Task: estimate the one-shot HSE06 on r2SCAN+rVV10 orbitals and geometries result for a free-standing Hf₀.₅Zr₀.₅O₂ slab (parent phase: monoclinic P21/c, orientation: (-111), cation layers: 6) (alternating Hf/Zr cation planes, unpassivated, 2 Ga_Hf + 1 V_O per 44 Å² surface cell, dopants in the top cation layer) (remark: not checked against measurements).
Answer: energy of solution per Ga ion, β-Ga₂O₃ taken up, monoclinic HfO₂ given off 0.474 eV per Ga

Q: What does r2SCAN ΔSCF on r2SCAN+rVV10 geometries give for a surface N atom (bonded to 5 Ti, and to Si of the adsorbate; 0.2 Å above the adsorbate-free surface's top heavy atom) beside the adsorbed product of the step SiH2(NHtBu)2 → SiH2(NHtBu)* + NHtBu* on clean TiN(100) (adsorbate coverage of 0.86 per nm²) (remark: its lab check passed, but had no case like this; the program warned about the relaxation's electronic state; the product may have lower forms)?
A: The N 1s core-level binding energy (CLBE, Fermi-level reference, aligned to one measured peak) is 397.79 eV, the XPS chemical shift of N 1s from the substrate component is 0.57 eV, the initial-state term of ΔEB(N 1s) relative to the substrate line is 0.21 eV and the ΔBE_final(N 1s) vs. substrate peak is 0.36 eV.

Task: estimate the r2SCAN-D4/SMD//B3LYP-D4 with no outer waters result for the aqueous conversion of [Hf(C5H7NO4)(OH)2(H2O)2] (distorted pentagonal bipyramidal, singlet, ligand bound by 1 amine N and 2 carboxyl O) to [Hf(C5H7NO4)(OH)2(H2O)] (octahedral, singlet, ligand bound by 1 amine N and 2 carboxyl O) (balanced by liquid water; ligand, in any protonation state: L-glutamate) (remark: not checked against measurements).
Answer: change in standard Gibbs free energy at 25 °C 0.4 kJ/mol

Task: estimate the DD-r2SCAN result for the Sn–H complex (Sn_C–Hᵢ) in cubic diamond (C) (total spin moment of 0 μB in the +1 charge state and 1 μB in the 0 charge state) (remark: the pair isn't bound at some charges; other motions may carry the capture; one vibration describes it poorly; such barriers missed their lab check, and real ones can be far lower).
Answer: Marcus barrier for hole capture in charge state 0 0.47 eV

Task: estimate the r2SCAN result for interstitial Ni in amorphous AlN (charge: 0, configurational average over supercells) (remark: not checked against measurements; a learned potential made the glass; a lower path may be missing).
Answer: Em for migration 10 Å away from the lowest-energy site 2.73 eV

Q: What does optB88-vdW on rev-vdW-DF2 geometries give for an ordered monolayer of the phosphonic acid C8H19O3P (R-PO(OH)2 → RPO3H* + ½ H2, R = octyl) on clean ZrN(100) surface (molecules packed at 4.77 per nm², 1 to a cell) (remark: not checked against measurements; noisy by about 0.05 eV)?
A: The work function of the bare surface is 2.71 eV.

Task: estimate the PBEsol result for the Al–N complex (AlB–NB) in h-BN in #194 (C1-symmetric configuration, charge +2, at the experimental lattice).
Answer: interatomic distance d_N–N from the defect N, averaged over 2 adjacent N atoms 1.325 Å

Task: estimate the HSE06 result for Cd substituting for Si (CdSi) in Si₂CN₄ in #41.
Answer: zero-phonon line energy E_ZPL for capture of an electron by the defect with charge -1 4.11 eV, relaxation energy E_rel (electron capture, initial charge -1) 1.02 eV, mean energy of the phonons coupled to electron capture by a center of charge -1 102 meV, classical barrier for nonradiative electron capture in the -1 charge state 2.34 eV, vertical emission energy for radiative electron capture by the -1 state 3.09 eV and PL FWHM (300 K, electron capture, initial charge -1) 0.77 eV

Q: What does PBEsol ΔSCF on r2SCAN+rVV10 geometries give for a Sn atom (in ClSn; bonded to Cl, and to Ta of the surface) of reacted SnCl4 (split into Cl2Sn (on Ta) and 2 × Cl (on Ta)) on bare cubic TaN(100), distorted (coverage 0.65 per nm²) (remark: not checked against measurements; the thin slab distorts; the surface is metastable, as it has a lower form; the slab is probably too thin, so it may be 0.4 eV off; other products may be lower)?
A: The XPS chemical shift of Sn 3d5/2 vs. Sn bonded to 4 Cl in SnCl₄(g) (adsorbate-free surface work function added) is -5.73 eV.

Q: What does r2SCAN+rVV10//rev-vdW-DF2 give for the elementary step CpH* → (Cp)* + H* on the Al termination of NiAl(100) (remark: the same calculation in rev-vdW-DF2 missed its lab check)?
A: The forward activation barrier from the adsorbed reactant is 1.15 eV and the ETS − E(gas-phase reactant) is -1.66 eV.

Task: estimate the r2SCAN on HSE06 geometries result for the Ca–N complex (CaAl–NO) in alpha-Al₂O₃ in #167 (charge +1, spin 1/2, about C1 symmetry, nucleus: O with 4 Al at 1.82 to 2.02 Å, 2.71 Å from the atom with the most spin) (remark: this charge is never the stable one; in a test radical the isotropic part was over 25% off the all-electron value).
Answer: isotropic ¹⁷O hyperfine constant A_iso -6.36 MHz and ¹⁷O anisotropic HFCC A_aniso (A∥ = A_iso + 2A_aniso) -4.31 MHz

Task: estimate the ωB97M-V//r2SCAN+rVV10 result for the etch reaction LaCl3(s) + 3 HBr(g) → LaBr3(g) + 3 HCl(g) of bulk LaCl3 in P63/m (remark: only r2SCAN+rVV10 has a lab check's verdict).
Answer: overall reaction energy per atom removed 3.63 eV

Q: What does ωB97M-V//ωB97X-D3(BJ) give for the reaction of Ti(CH₃)Cl₃ with N₂H₄ to form Ti(NH₂NH)Cl₃ and CH₄ in the gas phase?
A: The quantum tunnelling correction factor at 100 °C from the Eckart model for the highest transition state is 4.3, the quantum tunnelling correction factor at 200 °C from the Eckart model for the highest transition state is 2.4, the quantum tunnelling correction factor at 300 °C from the Eckart model for the highest transition state is 1.8 and the quantum tunnelling correction factor at 400 °C from the Eckart model for the highest transition state is 1.5.

Task: estimate the HSE06 result for Ga on Si's site next to Pt on Si's site in diamond cubic Si in Fd-3m (in its lowest form at each charge).
Answer: (+/0) level relative to the valence band maximum 0.45 eV, pressure coefficient of the (+1/0) charge transition level with respect to the valence band edge 2 meV/GPa and pressure coefficient of the (+1/0) transition level relative to the conduction band, as depth below the CBM -19 meV/GPa

Q: What does LAK on r2SCAN geometries give for an O atom (bonded to 2 In and 2 Zn; 2.92 Å from the defect) (the lower in coupling of 2 such) at an O vacancy (charge +2; the missing O was bonded to 2 In and 2 Zn; nearest metals Zn at 2.3 Å, Zn at 2.3 Å, In at 2.7 Å, In at 3.0 Å and Zn at 3.0 Å) in amorphous In-Zn oxide (In:Zn = 1:2) (remark: such values missed their lab check; a learned potential made the glass)?
A: The ¹⁷O quadrupole coupling constant (C_Q) is -2.71 MHz.

Q: What does PW6B95-D3(BJ)//ωB97X-D3(BJ) give for SiH₂(CH₃)₂(g) + SiH₄(g) → 2 SiH₃CH₃(g) (remark: not checked against measurements)?
A: The ΔH‡(298 K) relative to separated reactants on the singlet surface is 276.5 kJ/mol.

Q: What does r2SCAN give for a freestanding (001) thin film (t = 2.95 nm) of niobium arsenide NbAs in #109 (20 atomic layers thick, inequivalent surfaces, Nb-terminated top covered by an ordered nitrogen overlayer at 8.3 atoms nm⁻², T = 300 K, current ∥ the more conductive in-plane ⟨100⟩ axis) (remark: not checked against measurements)?
A: The width-normalised ballistic conductance for a chemical potential shift of -0.2 eV is 12.3 G₀/nm, the width-normalised ballistic conductance for a chemical potential shift of -0.1 eV is 11.5 G₀/nm, the width-normalised ballistic conductance for a chemical potential shift of +0.1 eV is 6.26 G₀/nm and the width-normalised ballistic conductance for a chemical potential shift of +0.2 eV is 6.48 G₀/nm.

Q: What does PBEsol ΔSCF on r2SCAN+rVV10 geometries give for a surface O atom (bonded to H and Zn; accepting an H bond from O; 0.6 Å above the adsorbate-free surface's top heavy atom; one of 2 alike) beside intact adsorbed H2O2 on hydroxylated wurtzite ZnO(0001), with 5.6 bridging OH per nm² (coverage 0.92 per nm²) (remark: the slab has an unscreened polarization field; the slab's own field lowers the top's lines by roughly 0.2 eV against the substrate's; at best metastable, as a reacted form is lower; a bond of the surface opens)?
A: The O 1s core ionization energy (relative to the vacuum level of the surface with no adsorbate, calibrated using one experimental peak) is 534.64 eV and the XPS chemical shift of O 1s from the substrate component is 1.11 eV.

Task: estimate the HISS result for the N–Si complex (NO–SiGa) in indium gallium zinc oxide InGaZnO₄ in #10 (cation-ordered cell, O site with 2 Ga + 2 Zn neighbours and average bond length 2.03 Å, M = 1 μB at charge +1, M = 0 μB at charge 0) (remark: such values missed their lab check).
Answer: vertical luminescence energy for conduction-band electron capture, initial defect charge +1 0.52 eV, vertical optical transition energy for electron ionization at q = 0 3.23 eV, vertical photoluminescence energy for hole capture at charge 0 0.82 eV and vertical absorption energy for exciting a valence band electron to the defect at charge +1 3.52 eV

Q: What does r2SCAN give for a Ga atom (bonded to 4 O; 3.28 Å from the defect) at an O vacancy (charge 0; the missing O was bonded to 1 In and 2 Ga; nearest metals Ga at 1.5 Å, In at 1.9 Å, Ga at 2.4 Å, Ga at 3.3 Å and Ga at 3.7 Å) in amorphous In-Ga-Zn oxide (In:Ga:Zn = 2:3:1) (remark: not checked against measurements; a learned potential made the glass; with the core hole its sign may differ)?
A: The initial-state Ga 1s core-level binding energy shift relative to the Ga average in the defect-free film is 0.08 eV and the change in the atom's initial-state Ga 1s binding energy on introducing the defect is -0.04 eV.

Task: estimate the PW6B95-D3(BJ)//ωB97X-D3(BJ) (ωB97X-V for some structures) result for the post-reaction complex for the gas-phase ligand metathesis MoHCl₄ + AlH₃ → MoH₂Cl₃ + AlH₂Cl (S = 1/2) (remark: not checked against measurements).
Answer: ΔH(298 K) relative to separated reactants -247.6 kJ/mol

Task: estimate the HSE06 result for the Sc–Si complex (ScAl–SiAl) in wurtzite AlN (charge 0, spin 1/2, about C1 symmetry, nucleus: Al with 4 N at 1.87 to 1.90 Å, 5.29 Å from the atom with the most spin).
Answer: e²qQ/h of ²⁷Al 2.54 MHz, asymmetry parameter η 0.72, net spin within the atom's Voronoi cell 0.007 electrons, s contribution to the site's PAW-sphere spin magnetisation 0.003 electrons and site-projected net spin of p character (PAW sphere) 0.002 electrons

Task: estimate the rev-vdW-DF2//r2SCAN+rVV10 result for Si₂H₆ on the chlorinated monoclinic HfO₂ (-111) surface (Cl: 2.3 terminal, 6.9 bridging per nm²) (coverage 0.76 × 10¹⁴ cm⁻², molecular state) (remark: not checked against measurements).
Answer: adsorbate binding energy Eb (more negative = stronger binding) -0.29 eV

Task: estimate the LAK with a full core hole on r2SCAN geometries result for an O atom (neighbours Ga at 1.89 Å (which has 4 O), Ga at 1.95 Å (5 O), In at 2.31 Å (6 O), In at 2.57 Å (6 O)) in amorphous indium gallium oxide with an atomic In:Ga ratio of 1:5 (defect-free, melt-quenched sample 7, broadened by 1 eV, energy scale aligned to the experimental peak of ZnO) (remark: not checked against measurements; a learned potential made the glass).
Answer: absolute height of the 1st of 2 peaks in the oxygen K-edge absorption spectrum 1.31 Mb and O K-edge XAS peak cross-section (peak 2 of 2) 0.68 Mb